First-principles data

Within RPBE on rescaled rev-vdW-DF2 geometries, a single Mg-for-Al substitution 4.4 Å under the mixed Al–Ir termination of IrAl(110) (remark: the same calculation in rev-vdW-DF2 missed its lab check on pure metals) is found to have a substitutional formation energy E$_{form}$ (Mg supplied by solid magnesium, Al removed to solid aluminum) of 0.81 eV.
Within rev-vdW-DF2, one ruthenium atom incorporated in MnP-type RhSi at the silicon lattice site 4.2 Å below the (011) surface terminated by silicon (b < a < c setting) (remark: this method missed its lab check on pure metals) is found to have a substitutional formation energy E$_{form}$ (Ru supplied by solid ruthenium, Si removed to solid silicon) of 3.96 eV.
Within rev-vdW-DF2, Ru(0001) with one top-layer Ru atom replaced by B (remark: this method missed its lab check on pure metals) is found to have an E$_{form}$(B_Ru) with respect to BH$_3$(g) − 3/2 H$_2$(g) and solid Ru of -0.46 eV and an E$_{seg}$ (vs. equivalent site 4.2 Å deep, negative when this site is preferred) of -1.43 eV.
Within RPBE on rescaled rev-vdW-DF2 geometries, Zn in place of one Ni atom 4.0 Å below the ferromagnetic Ni(111) surface (remark: the same calculation in rev-vdW-DF2 missed its lab check on pure metals) is found to have a Zn_Ni defect formation energy (μ_Zn from solid Zn, μ_Ni from ferromagnetic bulk Ni) of -0.34 eV.
Ge in place of one Mo atom 3.1 Å below the Si-terminated tetragonal MoSi2(112) surface was studied in RPBE on rescaled rev-vdW-DF2 geometries (remark: the same calculation in rev-vdW-DF2 missed its lab check on pure metals), where its substitutional formation energy E$_{form}$ (Ge supplied by solid germanium, Mo removed to solid molybdenum) equals 3.80 eV and its E$_{seg}$ (vs. equivalent site 5.0 Å deep, negative when this site is preferred) equals -0.63 eV.
Mn in place of one Ir atom 1.8 Å below the Ir(100) surface was studied in r2SCAN+rVV10 on rescaled rev-vdW-DF2 geometries (remark: the same calculation in rev-vdW-DF2 missed its lab check on pure metals; the real surface reconstructs, unlike this one), where its substitutional formation energy referenced to a free Mn atom and solid Ir equals -4.43 eV and its E$_{seg}$ (vs. equivalent site 3.8 Å deep, negative when this site is preferred) equals -0.19 eV.
Within rev-vdW-DF2, one Cl atom filling a single Ta vacancy 4.2 Å beneath the Si-terminated (10$\bar{1}$2) facet of TaSi$_2$ (chlorine relaxes away from the ideal site) (remark: this method missed its lab check on pure metals) is found to have a ΔE for host + HCl(g) → host with Cl replacing one Ta + ½ H$_2$(g) + Ta(s) of 5.30 eV.
Within RPBE on rescaled rev-vdW-DF2 geometries, one Ti atom filling a single Nb vacancy 0.7 Å beneath the Si-terminated (10$\bar{1}$2) facet of NbSi$_2$ (remark: the same calculation in rev-vdW-DF2 missed its lab check on pure metals) is found to have a substitutional formation energy E$_{form}$ (Ti supplied by solid titanium, Nb removed to solid niobium) of 0.00 eV and an E$_{seg}$ (vs. equivalent site 4.1 Å deep, negative when this site is preferred) of -0.12 eV.
Within BEEF-vdW on rescaled rev-vdW-DF2 geometries, the I_Si defect 1.9 Å beneath the Co/Si-terminated (110) surface of CoSi$_2$ (remark: the same calculation in rev-vdW-DF2 missed its lab check on pure metals) is found to have a ΔE for host + HI(g) → host with I replacing one Si + ½ H$_2$(g) + Si(s) of 3.41 eV and an E$_{seg}$ (vs. equivalent site 3.8 Å deep, negative when this site is preferred) of -0.26 eV.
a single tantalum atom substituted into the palladium lattice 4.5 Å beneath the (111) face was studied in BEEF-vdW on rescaled rev-vdW-DF2 geometries (remark: the same calculation in rev-vdW-DF2 missed its lab check on pure metals), where its substitutional formation energy E$_{form}$ (Ta supplied by solid tantalum, Pd removed to solid palladium) equals -2.93 eV.
Within r2SCAN+rVV10 on rescaled rev-vdW-DF2 geometries, Mo(110) with one top-layer Mo atom replaced by Ni (remark: the same calculation in rev-vdW-DF2 missed its lab check on pure metals) is found to have an E$_f$(Ni_Mo) referenced to solid Mo and FM bulk Ni of 0.11 eV and an E$_{seg}$ (vs. equivalent site 4.4 Å deep, negative when this site is preferred) of -0.90 eV.
a single carbon atom substituted into the niobium lattice 4.6 Å beneath the (110) face (carbon relaxes away from the ideal site) was studied in rev-vdW-DF2 (remark: this method missed its lab check on pure metals), where its formation energy of substitutional C at the Nb site with respect to CH$_4$(g) − 2 H$_2$(g) and Nb(s) equals 2.94 eV.
one Sb atom filling a single Ti vacancy 1.0 Å beneath the Si-terminated (111) facet of TiSi$_2$ (C54) (cell edges a₀ < b₀ < c₀, Sb sits off the site in the optimized structure) was studied in rev-vdW-DF2 (remark: this method missed its lab check on pure metals; the clean surface is partly reconstructed), where its E$_{form}$(Sb_Ti) with respect to SbH$_3$(g) − 3/2 H$_2$(g) and solid Ti equals 0.58 eV and its E$_{seg}$ (vs. equivalent site 4.7 Å deep, negative when this site is preferred) equals -2.94 eV.
Cu on Ti's site in amorphous Ti47N33O20 (mean over sites) was studied in r2SCAN meta-GGA (remark: not checked against measurements; a learned potential made the glass), where its E$_f$ of the substitutional defect relative to bulk Cu and bulk Ti equals 3.39 eV.
Ir on Ru's site in amorphous Ru50Zr50 (mean over sites) was studied in PBEsol on r2SCAN geometries (remark: not checked against measurements; a learned potential made the glass), where its E$_f$ of the substitutional defect relative to bulk Ir and bulk Ru equals -0.89 eV.
Within RPBE on rescaled rev-vdW-DF2 geometries, Pt in place of one Ni atom 0.2 Å below the Al/Ni-terminated NiAl(110) surface (remark: the same calculation in rev-vdW-DF2 missed its lab check on pure metals) is found to have a Pt_Ni defect formation energy (μ_Pt from solid Pt, μ_Ni from ferromagnetic bulk Ni) of -1.16 eV and an E$_{seg}$ (vs. equivalent site 4.2 Å deep, negative when this site is preferred) of -0.63 eV.
Br-substituted Al$_3$Ti(110) (Al-terminated, one Al → Br, site depth 4.0 Å) was studied in rev-vdW-DF2 (remark: this method missed its lab check on pure metals), where its ΔE for host + HBr(g) → host with Br replacing one Al + ½ H$_2$(g) + Al(s) equals 1.61 eV.
Within BEEF-vdW on rescaled rev-vdW-DF2 geometries, In in place of one Si atom in the top plane of the Si-terminated IrSi(011) surface (axes b < a < c) (remark: the same calculation in rev-vdW-DF2 missed its lab check on pure metals) is found to have an E$_{form}$(In_Si) with respect to InH$_3$(g) − 3/2 H$_2$(g) and solid Si of -1.43 eV.
Ag in place of one Si atom 1.9 Å below the Si-terminated PtSi(011) surface (axes b < a < c) was studied in BEEF-vdW on rescaled rev-vdW-DF2 geometries (remark: the same calculation in rev-vdW-DF2 missed its lab check on pure metals), where its substitutional formation energy E$_{form}$ (Ag supplied by solid silver, Si removed to solid silicon) equals 1.61 eV and its E$_{seg}$ (vs. equivalent site 5.1 Å deep, negative when this site is preferred) equals 0.44 eV.
a single indium atom substituted into the copper lattice 2.1 Å beneath the (111) face was studied in RPBE on rescaled rev-vdW-DF2 geometries (remark: the same calculation in rev-vdW-DF2 missed its lab check on pure metals), where its E$_{form}$(In_Cu) with respect to InH$_3$(g) − 3/2 H$_2$(g) and solid Cu equals -1.24 eV and its E$_{seg}$ (vs. equivalent site 4.1 Å deep, negative when this site is preferred) equals 0.05 eV.
substitutional Ag on the W site in amorphous W$_2$N (arithmetic mean over sites) was studied in r2SCAN meta-GGA (remark: not checked against measurements; a learned potential made the glass), where its E$_f$ of the substitutional defect relative to bulk Ag and bulk W equals 1.41 eV.
Within RPBE on rescaled rev-vdW-DF2 geometries, one C atom filling a single Mo vacancy 2.4 Å beneath the Si-terminated (110) facet of Mo$_3$Si (remark: the same calculation in rev-vdW-DF2 missed its lab check on pure metals; a host atom moved far off its site) is found to have a formation energy of substitutional C at the Mo site with respect to CH$_4$(g) − 2 H$_2$(g) and Mo(s) of 4.32 eV and an E$_{seg}$ (vs. equivalent site 4.1 Å deep, negative when this site is preferred) of -0.15 eV.
Within r2SCAN+rVV10 on rescaled rev-vdW-DF2 geometries, a single Zn impurity on a subsurface Co site 1.9 Å deep in ferromagnetic Co(0001) (remark: the same calculation in rev-vdW-DF2 missed its lab check on pure metals) is found to have a Zn_Co defect formation energy (μ_Zn from solid Zn, μ_Co from ferromagnetic bulk Co) of 0.39 eV and an E$_{seg}$ (vs. equivalent site 4.0 Å deep, negative when this site is preferred) of 0.13 eV.
Ru in place of one Si atom 1.4 Å below the Si-terminated NiSi2(111) surface was studied in BEEF-vdW on rescaled rev-vdW-DF2 geometries (remark: the same calculation in rev-vdW-DF2 missed its lab check on pure metals), where its substitutional formation energy E$_{form}$ (Ru supplied by solid ruthenium, Si removed to solid silicon) equals 0.55 eV and its E$_{seg}$ (vs. equivalent site 4.6 Å deep, negative when this site is preferred) equals 0.58 eV.